Compound  Space group  Functional  Result
FrI₂F  P4/mmm  r2SCAN+rVV10  electron effective mass m* 0.33 m₀
La₅NiRe₃O₁₆  P-1  r2SCAN+U  size of the spin moment per nickel atom with spin-orbit interaction included 1.69 μB; spin contribution to the total magnetic moment with SOC 0.06 μB per formula unit